DFT-PBEsol run on Sr2TiReO6 (space group Fm-3m) finished: density of states within about 0.4 eV of the Fermi energy = 0.363 states/eV per atom, spin polarization ratio near the Fermi energy = 15.13 %, largest on-site spin moment = 0.938 Bohr magnetons
DFT-PBEsol run on Sr2RuNbO6 (space group I4/m) finished: density of states within about 0.4 eV of the Fermi energy = 0.299 states/eV per atom, spin polarization ratio near the Fermi energy = -52.68 %, largest on-site spin moment = 0.747 Bohr magnetons
PW91 run on WMoHf2O10 (space group No. 8), Zr at the Hf position (Zr_Hf) (site 2 of 2), 1 in every 4 substituted (remark: doubtful: the average over energy may be far from the value at the Fermi level itself, and can even change the other way) finished: density of states within about 0.4 eV of the Fermi energy = 0.027 states/eV per atom
DFT-PBEsol run on NbTiO4 (space group No. 30) finished: density of states within about 0.4 eV of the Fermi energy = 0.514 states/eV per atom, spin polarization ratio near the Fermi energy = 48.25 %, largest on-site spin moment = 0.337 Bohr magnetons
DFT-r2SCAN run on Hf3ZrN4 (space group P4/mmm), Mo substituting for Zr, 1 in 4 finished: density of states within about 0.4 eV of the Fermi energy = 0.303 states/eV per atom
DFT-PBE run on CdGeS2 (space group No. 6) (remark: doubtful) finished: density of states within about 0.4 eV of the Fermi energy = 0.092 states/eV per atom
DFT-PBEsol run on In4Au (space group No. 139), neutral In-site vacancy (V_In) (12-fold site), 25-atom supercell finished: density of states within about 0.4 eV of the Fermi energy = 0.415 states/eV per atom
DFT-PBE run on NiCoSi4 (space group No. 166), Ge at the Si position (Ge_Si) (10-fold site), 1 in every 16 substituted finished: density of states within about 0.4 eV of the Fermi energy = 0.217 states/eV per atom
rev-vdW-DF2 run on Mo3TiSe3Te5 (space group No. 156), Bi at the Se position (Bi_Se) (site 3 of 3), 1 in every 9 substituted finished: density of states within about 0.4 eV of the Fermi energy = 0.341 states/eV per atom
DFT-PBEsol run on ordered Ta0.25Nb0.75Al3 (space group No. 47) finished: density of states within about 0.4 eV of the Fermi energy = 0.164 states/eV per atom
DFT-r2SCAN run on AuPtAg (space group No. 15) finished: density of states within about 0.4 eV of the Fermi energy = 0.421 states/eV per atom, mixing enthalpy with respect to C2/c Ag2Au and C2/c Pt2Au = -17.25 meV per atom
DFT-PBEsol run on TiNbBa2O6 (space group No. 123), neutral Ba-site vacancy (V_Ba), 30-atom supercell finished: density of states within about 0.4 eV of the Fermi energy = 0.116 states/eV per atom
DFT-PBE run on Ge5C (space group No. 189), neutral C-site vacancy (V_C), 36-atom supercell finished: density of states within about 0.4 eV of the Fermi energy = 0.178 states/eV per atom
rev-vdW-DF2 run on AlGaNAs (space group No. 156), neutral Ga-on-Al antisite (Ga_Al) (next to 4 N), 32-atom supercell finished: density of states within about 0.4 eV of the Fermi energy = 0.104 states/eV per atom
DFT-r2SCAN run on Ti2ZrHfN4 (space group No. 119) finished: density of states within about 0.4 eV of the Fermi energy = 0.398 states/eV per atom
DFT-PBE run on C14 ZrAl2 (space group P63/mmc), neutral Al-on-Zr antisite, 36-atom cell finished: density of states within about 0.4 eV of the Fermi energy = 0.406 states/eV per atom
DFT-PBEsol run on HfY2B6 (space group No. 166) finished: density of states within about 0.4 eV of the Fermi energy = 0.265 states/eV per atom, Hill shear modulus = 191.0 GPa, modulus of elasticity (Hill average) = 434.4 GPa, highest phonon frequency at q = 0 for the cell used in the calculation = 749.8 cm-1, mixing enthalpy with respect to P6/mmm YB2 and P6/mmm HfB2 = 32.31 meV per atom, νH = 0.137
GFN1-xTB (tight binding) run on GeSi14C (space group No. 156), Sn at the Ge position (Sn_Ge), 1 in every 4 substituted finished: density of states within about 0.4 eV of the Fermi energy = 0.099 states/eV per atom
DFT-PBEsol run on Cu4KS3 (space group No. 123), Br at the S position (Br_S) (8-fold site), 1 in every 12 substituted (remark: doubtful) finished: density of states within about 0.4 eV of the Fermi energy = 0.330 states/eV per atom
DFT-r2SCAN run on cementite-type Pd3P, Te at the P position (Te_P), 1 in every 8 substituted finished: density of states within about 0.4 eV of the Fermi energy = 0.360 states/eV per atom
DFT (LDA) run on AlTi2C MAX phase (space group No. 194), neutral Ti-site vacancy (V_Ti), 32-atom supercell finished: density of states within about 0.4 eV of the Fermi energy = 0.560 states/eV per atom
DFT (LDA) run on MgAgSb (space group F-43m), Ge substituting for Sb, 1 in 8 finished: density of states within about 0.4 eV of the Fermi energy = 0.157 states/eV per atom
DFT-PBE run on Sn4Cu3Pt (space group No. 10), Zn at the Cu position (Zn_Cu) (site 3 of 3), 16.7% Zn doping finished: density of states within about 0.4 eV of the Fermi energy = 0.391 states/eV per atom
DFT-PBE run on Co3Ti3GeSi2 (space group No. 157) finished: density of states within about 0.4 eV of the Fermi energy = 0.752 states/eV per atom